compound, space group, system, theory, remark, result, observed
YScInN3, Pmmm, -, DFT-PBE, -, crystal density 6.107 g cm⁻³; mean nearest-neighbour (NN) spacing 2.329 Å; lattice parameter a 3.350 Å; unit cell dimension b 4.741 Å; c-axis lattice parameter 9.953 Å; mean In-site bond distance (CN = 6) 2.390 Å, -
SrCN2, R-3m, -, DFT (LDA), -, crystal density 5.443 g cm⁻³; mean nearest-neighbour (NN) spacing 2.029 Å; lattice parameter a 2.887 Å; c-axis lattice parameter 16.19 Å; mean C-site bond distance (CN = 6) 1.883 Å, -
Y3Sc2Al3N8, Cm, -, DFT (r2SCAN), -, crystal density 4.595 g cm⁻³; mean nearest-neighbour (NN) spacing 2.011 Å; lattice parameter a 22.28 Å; unit cell dimension b 3.240 Å; c-axis lattice parameter 5.506 Å; β (conventional cell) 91.97 degrees, -
D03 Cr3Al, Fm-3m, -, DFT-PBE, doubtful, crystal density 5.878 g cm⁻³; mean nearest-neighbour (NN) spacing 2.560 Å; lattice parameter a 5.913 Å; mean Cr-site bond distance (CN = 8) 2.560 Å, -
zinc-blende NiO, F-43m, -, DFT-PBEsol, -, crystal density 5.826 g cm⁻³; mean nearest-neighbour (NN) spacing 1.905 Å; lattice parameter a 4.399 Å; mean Ni-site bond distance (CN = 4) 1.905 Å, "NiO (NaCl type, Fm-3m): density 6.8 g/cm³ (pycnometry)"
K2AgCrF6, Fm-3m, -, DFT-PBE, -, crystal density 3.601 g cm⁻³; mean nearest-neighbour (NN) spacing 2.207 Å; lattice parameter a 8.659 Å; mean Cr-site bond distance (CN = 6) 1.934 Å, -
CoPt3AgCd3, P4mm, -, DFT-PBE, -, crystal density 13.20 g cm⁻³; mean nearest-neighbour (NN) spacing 2.790 Å; lattice parameter a 4.120 Å; c-axis lattice parameter 8.074 Å; mean Pt-site bond distance (CN = 12) 2.854 Å, -
V4Si3Ge, Pmmm, -, DFT-PBE, -, crystal density 5.590 g cm⁻³; mean nearest-neighbour (NN) spacing 2.485 Å; lattice parameter a 3.299 Å; unit cell dimension b 4.334 Å; c-axis lattice parameter 7.492 Å; mean V-site bond distance (CN = 12) 2.695 Å, -
K6InAuS4, R-3, -, DFT-PBEsol, -, crystal density 2.822 g cm⁻³; mean nearest-neighbour (NN) spacing 2.788 Å; lattice parameter a 8.537 Å; c-axis lattice parameter 18.86 Å; mean K-site bond distance (CN = 6) 3.330 Å, -
W3TaS2Se6, P3m1, -, PBE+D3(BJ), -, crystal density 8.994 g cm⁻³; mean nearest-neighbour (NN) spacing 2.507 Å; lattice parameter a 3.282 Å; c-axis lattice parameter 25.14 Å; mean Ta-site bond distance (CN = 6) 2.566 Å, -
Ga3Al2Sb2As3, Imm2, -, DFT-PBE, -, crystal density 4.657 g cm⁻³; mean nearest-neighbour (NN) spacing 2.528 Å; lattice parameter a 4.198 Å; unit cell dimension b 20.96 Å; c-axis lattice parameter 5.928 Å; mean Sb-site bond distance (CN = 4) 2.658 Å, -
Sr2NbTiO6, P4/mmm, -, DFT (r2SCAN), -, crystal density 5.429 g cm⁻³; mean nearest-neighbour (NN) spacing 2.150 Å; lattice parameter a 5.620 Å; c-axis lattice parameter 3.989 Å; mean Nb-site bond distance (CN = 6) 1.994 Å, -
HfSn2S3Se3, P3m1, -, rev-vdW-DF2, -, crystal density 5.729 g cm⁻³; mean nearest-neighbour (NN) spacing 2.641 Å; lattice parameter a 3.733 Å; c-axis lattice parameter 17.99 Å; mean Hf-site bond distance (CN = 6) 2.674 Å, -
MnFe4Pt2Ni3, P4mm, -, DFT-PBE, -, crystal density 11.08 g cm⁻³; mean nearest-neighbour (NN) spacing 2.564 Å; lattice parameter a 2.662 Å; c-axis lattice parameter 17.85 Å; mean Pt-site bond distance (CN = 12) 2.688 Å, -
Cu2HgSnO4, I-42m, -, DFT-PBE, -, crystal density 7.200 g cm⁻³; mean nearest-neighbour (NN) spacing 2.083 Å; lattice parameter a 5.073 Å; c-axis lattice parameter 9.146 Å; mean O-site bond distance (CN = 4) 2.135 Å, -
BiSbO4, Pnna, pressure: 5 GPa, DFT-PBEsol, -, crystal density 8.435 g cm⁻³; mean nearest-neighbour (NN) spacing 1.999 Å; shortest Bi nearest-neighbor distance 2.152 Å, -
GaAl2N3, Cm, "Cm configuration, 39% heteroatomic pairs", DFT-PBEsol, -, crystal density 4.261 g cm⁻³; mean nearest-neighbour (NN) spacing 1.899 Å; lattice parameter a 11.48 Å; unit cell dimension b 3.136 Å; c-axis lattice parameter 7.419 Å; β (conventional cell) 104.8 degrees, -
La2LuScO6, Cm, -, DFT-PBE, -, crystal density 6.238 g cm⁻³; mean nearest-neighbour (NN) spacing 2.176 Å; lattice parameter a 13.07 Å; unit cell dimension b 3.768 Å; c-axis lattice parameter 6.512 Å; β (conventional cell) 99.76 degrees, -
AlVRe2, F-43m, -1.5% [001] uniaxial strain, DFT-PBEsol, -, crystal density 13.37 g cm⁻³; mean nearest-neighbour (NN) spacing 2.629 Å; minimum first-shell coordination distance d_min of Al 2.629 Å; longest Al bond length in the first coordination shell 2.629 Å; average Poisson strain 0.657 %, -
Ba3LaTaAl3O12, Amm2, -, DFT-PBEsol, -, crystal density 6.891 g cm⁻³; mean nearest-neighbour (NN) spacing 2.093 Å; lattice parameter a 3.951 Å; unit cell dimension b 11.07 Å; c-axis lattice parameter 11.07 Å; mean Ba-site bond distance (CN = 12) 2.804 Å, -
K3Mo2O7I, P63/mmc, -, DFT-PBEsol, -, crystal density 3.602 g cm⁻³; mean nearest-neighbour (NN) spacing 2.138 Å; lattice parameter a 6.096 Å; c-axis lattice parameter 15.70 Å; mean I-site bond distance (CN = 26) 3.810 Å, -
Hg3As2, Pn-3m, -, DFT-PBEsol, -, crystal density 9.370 g cm⁻³; mean nearest-neighbour (NN) spacing 2.786 Å; lattice parameter a 6.434 Å; mean Hg-site bond distance (CN = 4) 2.786 Å, -
low-cristobalite AlPO4, C2221, -, DFT-PBEsol, -, crystal density 2.203 g cm⁻³; mean nearest-neighbour (NN) spacing 1.568 Å; lattice parameter a 7.188 Å; unit cell dimension b 7.199 Å; c-axis lattice parameter 7.106 Å; shortest Al nearest-neighbor distance 1.742 Å, "density 2.28 g/cm³ (orthorhombic (pseudotetragonal), calculated from X-ray cell), a = 5.01 Å (C30 type, on the paper's own axes)"
InScO3, R-3c, -, DFT-PBEsol, -, crystal density 5.629 g cm⁻³; mean nearest-neighbour (NN) spacing 2.055 Å; lattice parameter a 5.507 Å; c-axis lattice parameter 14.00 Å; mean Sc-site bond distance (CN = 6) 2.095 Å, -
MgZnO2, Cm, -, DFT-PBE, -, crystal density 4.122 g cm⁻³; mean nearest-neighbour (NN) spacing 1.990 Å; lattice parameter a 10.46 Å; unit cell dimension b 6.582 Å; c-axis lattice parameter 7.725 Å; β (conventional cell) 132.5 degrees, -
SnMoSe4, P-3m1, -, rev-vdW-DF2, -, crystal density 6.355 g cm⁻³; mean nearest-neighbour (NN) spacing 2.644 Å; lattice parameter a 3.633 Å; c-axis lattice parameter 12.13 Å; mean Se-site bond distance (CN = 3) 2.644 Å, -
CuZnS2, P-4m2, -, DFT (r2SCAN), -, crystal density 4.359 g cm⁻³; mean nearest-neighbour (NN) spacing 2.274 Å; lattice parameter a 3.693 Å; c-axis lattice parameter 5.392 Å; mean Cu-site bond distance (CN = 4) 2.262 Å, -
IrCo4, I4/mmm, -, DFT-PBEsol, -, crystal density 12.70 g cm⁻³; mean nearest-neighbour (NN) spacing 2.460 Å; lattice parameter a 2.561 Å; mean Ir-site bond distance (CN = 12) 2.567 Å, -
β-NiZn, Pm-3m, -3.6% [001] uniaxial strain, DFT-PBE, -, crystal density 8.568 g cm⁻³; mean nearest-neighbour (NN) spacing 2.501 Å; minimum first-shell coordination distance d_min of Ni 2.501 Å; longest Ni bond length in the first coordination shell 2.501 Å, -
Cu, -, -, DFT-PBEsol, doubtful, crystal density 9.306 g cm⁻³, density 8.95 g/cm³ (300 K)
AsTaO4, Pnna, -, DFT-PBE, -, crystal density 6.414 g cm⁻³; mean nearest-neighbour (NN) spacing 1.876 Å; lattice parameter a 5.519 Å; unit cell dimension b 11.85 Å; c-axis lattice parameter 5.067 Å; shortest Ta nearest-neighbor distance 1.902 Å, -
Ca2HfZrO6, Fm-3m, -, DFT (r2SCAN), -, crystal density 5.384 g cm⁻³; mean nearest-neighbour (NN) spacing 2.214 Å; lattice parameter a 8.194 Å; mean Ca-site bond distance (CN = 12) 2.897 Å, -